MFM capacitor at V = 0 (film: Pca21 ZrO2 (001), both electrodes: Al (110)), 8 cation planes thick, fcc Al strained to fit the film, abrupt single-domain model, polarization counted from cubic fluorite, polarized from bottom to top, with one O moved from the film's outermost layer into the electrode at the top interface, one per 80 Å², neutral cell / RPBE on r²SCAN+rVV10 geometries (remark: the same calculation in r2SCAN+rVV10 missed its lab check; the electrode is strained by up to 6.5%; an electrode reconstructed) / energy to remove that O from the film and insert it into the electrode 0.32 eV